First-principles data

RPBE//rev-vdW-DF2 run on MoCl4 adsorbed on Mo(110) precovered with 7.1 NH per nm², 1.12 nm² cell (remark: the same calculation in rev-vdW-DF2 missed its lab check on clean surfaces; the layer rearranges into a higher form than its reference, and a lower one may exist; it may split as it lands; an adsorbed state may be short-lived; the layer has a lower arrangement that the search missed; the search may have missed a lower arrangement of the layer) finished: change in adsorption energy from the clean surface (positive if weaker) = 1.05 eV
rev-vdW-DF2 run on O adatom on Ru(0001) at an initial EtCp coverage of 1.9 nm⁻², 1.59 nm² cell (remark: this method missed its lab check on clean surfaces; the clean surface's cell may differ in width) finished: change in adsorption energy from the clean surface (positive if weaker) = 0.11 eV
r²SCAN+rVV10//rev-vdW-DF2 run on Rh(CH2CHCH)(CO)2 on O/Rh(111) at an O precoverage of 9.9 atoms/nm², 1.01 nm² cell (remark: the same calculation in rev-vdW-DF2 missed its lab check on clean surfaces; the layer rearranges into a higher form than its reference, and a lower one may exist; the search may have missed a lower arrangement of the layer; the slab's lower magnetic state isn't used; it binds differently on the clean surface) finished: change in adsorption energy from the clean surface (positive if weaker) = 2.53 eV